## Cmcm VB(010) on P212121 GeF2(011)
r2SCAN+rVV10 with HSE06 band edges results
remark: this method failed a lab check: a barrier's change between two metals on one substrate
n-type barrier height: 2.19 eV
p-type barrier height: 2.95 eV

## InAlAs2(001)/MoAl5 interface
r2SCAN with HSE06 band edges results
remark: this method failed its lab check
n-type barrier height: 0.32 eV
p-type barrier height: 1.04 eV

## diamond(110)/HfMo2 interface
r2SCAN with HSE06 band edges results
remark: this method failed its lab check
n-type barrier height: 4.22 eV
p-type barrier height: 1.07 eV

## ZrSiO4(101)–Ir(111) interface
r2SCAN+rVV10 with HSE06 band edges results
n-type barrier height: 3.68 eV

## Si(001)/Ti5Si3 interface, with In segregated at the interface
r2SCAN with HSE06 band edges results
remark: this method failed its lab check
n-type barrier height: 0.40 eV
p-type barrier height: 0.72 eV

## Si(111)/Y3Si5 interface, with Sn segregated at the interface
r2SCAN with HSE06 band edges results
remark: this method failed its lab check
n-type barrier height: 0.18 eV
p-type barrier height: 0.94 eV

## CeO2(110)–Al(111) interface
r2SCAN+rVV10 with HSE06 band edges results
n-type barrier height: 0.60 eV
measured: Al on CeO2: Schottky barrier for electrons = 0.62 eV (film, from 400-500 K data, MOS capacitor on p-Si, Schottky emission J-E)

## Sn on ZnTe(001)
r2SCAN with HSE06 band edges results
remark: this method failed a lab check: a barrier's change between two contacts on one III–V crystal; this method failed a lab check: a barrier's change between two nitrides or other such compounds on Si or Ge
n-type barrier height: 1.18 eV
p-type barrier height: 0.78 eV

## tetragonal WB(001)/rhombohedral Ba3Nb2O8(0001) interface
r2SCAN+rVV10 with HSE06 band edges results
remark: this method failed a lab check: a barrier's change between two metals on one substrate
n-type barrier height: 4.31 eV
p-type barrier height: 1.88 eV

## 6H-SiC(0001)/Ti2In5 interface
r2SCAN with HSE06 band edges results
remark: this method failed its lab check
n-type barrier height: 1.15 eV
p-type barrier height: 1.76 eV

## rhombohedral PdCoO2(01-12)/SiC(110) (F-43m) interface
r2SCAN+rVV10 with HSE06 band edges results
remark: this method failed a lab check: a barrier's change between two metals on one substrate
n-type barrier height: 0.66 eV
p-type barrier height: 1.57 eV

## cubic SrTl(111)/cubic ZrO2(111) interface
r2SCAN+rVV10 with HSE06 band edges results
remark: this method failed a lab check: a barrier's change between two metals on one substrate
n-type barrier height: 0.57 eV
p-type barrier height: 4.42 eV

## Pm-3m YPd3(100) on P21/m HfSe3(001)
r2SCAN+rVV10 with HSE06 band edges results
remark: this method failed a lab check: a barrier's change between two metals on one substrate
n-type barrier height: 0.15 eV
p-type barrier height: 0.68 eV

## β-Ga2O3(100)/RhTe interface
r2SCAN with HSE06 band edges results
remark: this method failed its lab check
n-type barrier height: 1.11 eV
p-type barrier height: 3.08 eV

## In(101) on Si2N2O(110) (sinoite structure)
r2SCAN+rVV10 with HSE06 band edges results
n-type barrier height: 4.25 eV

## monolayer h-BN on TiTe2
r2SCAN+rVV10 with HSE06 band edges results
n-type barrier height: 3.821 eV
p-type barrier height: 1.80 eV